Computed values

| Crystal | Case | Theory | Remark | Average chain tilt angle with respect to the surface normal [°] |
|---|---|---|---|---|
| pristine Cu(100) | ordered monolayer of the carboxylic acid C13H26O2 (R-COOH → RCOO* + ½ H2, R = dodecyl), molecules packed at 5.26 per nm², 2 to a cell | rev-vdW-DF2 | this kind of calculation missed its lab check; such tilts were far too large | 30 |